Simulation summary

With r2SCAN meta-GGA, we obtain for Ba<sub>Rb</sub> in Rb<sub>2</sub>PdSe<sub>2</sub> (space group Immm) (1 in 16) (remark: doubtful) a ΔE<sub>sub</sub> of -1.11 eV.
With r2SCAN+SOC, we obtain for Br<sub>Se</sub> in Hf<sub>5</sub>Se<sub>4</sub> (space group I4/m) (1 in 12) (remark: doubtful: it includes the strain energy of another functional's geometry) a ΔE<sub>sub</sub> of 1.37 eV.
With DFT (PBEsol), we obtain for Cl substituting for O (site 1 of 2) in WV2O6 (space group P42/mnm) (1 in 24) (remark: doubtful) a ΔE<sub>sub</sub> of 2.82 eV.
With r2SCAN+SOC, we obtain for I<sub>Te</sub> in MgPd<sub>5</sub>Te (space group P4/mmm) (1 in 4) (remark: doubtful: it includes the strain energy of another functional's geometry) a ΔE<sub>sub</sub> of 1.38 eV.
With HSE06 hybrid DFT, we obtain for Na substituting for Ca in CaGe2O5 (space group Pbam) (1 in 4) (remark: doubtful: it includes the strain energy of another functional's geometry) a ΔE<sub>sub</sub> of 6.03 eV.
Calculations on Zn<sub>Mo</sub> (site 1 of 2) in MoN (space group P6<sub>3</sub>/mmc) (1 in 16) with HSE06 hybrid DFT (remark: doubtful: it includes the strain energy of another functional's geometry) yield a ΔE<sub>sub</sub> of 1.30 eV.
Calculations on Ag<sub>Hg</sub> in HgGa<sub>2</sub>Se<sub>3</sub>Te (space group P1) (1 in 5) with WC (remark: doubtful: it includes the strain energy of another functional's geometry) yield a ΔE<sub>sub</sub> of 1.09 eV.
Calculations on Co<sub>Cu</sub> in AuCu (space group P-3m1) (1 in 18) with SevenNet-l3i5 (machine-learned potential) yield a ΔE<sub>sub</sub> of 0.73 eV.